First-principles data

compound; symmetry; system; measured; functional; remark; conduction band minimum below the vacuum level [eV]
B3 magnesium selenide; -; (1 1 0) surface, 6.3 Å thick film; -; DFT-PBE; -; 3.33
CaSeO4; I41/a; (001) surface, 11.6 Å film; -; DFT-PBE; -; 4.74
Ga2AlAs2Sb; P3m1; (11-20) surface, 10.3 Å film; -; DFT (LDA); -; 4.45
BiSbSTe2; R3m; sheet, 3 layers; -; r2SCAN+rVV10; doubtful; 5.37
Zn2SO; P4/mmm; (1 1 0) surface, 9.5 Å thick film; -; DFT-HSE06; -; 4.29
BiBe2I; P3m1; (11-20) surface, 6.2 Å thick film; -; DFT-PBEsol; doubtful: the cells may differ in a second way, such as a distortion that only some of them made, so their differences needn't come from the stated change; 3.97
zinc telluride; -; (1 1 0) surface, 15.0 Å thick film; ZnTe (cubic, F-43m): electron affinity = 3.53 eV (298 K); HSE06@PBE; -; 3.09
Zn5MgO6; C2; (1 0 0) surface, 9.7 Å thick film; -; DFT-PBEsol; -; 4.69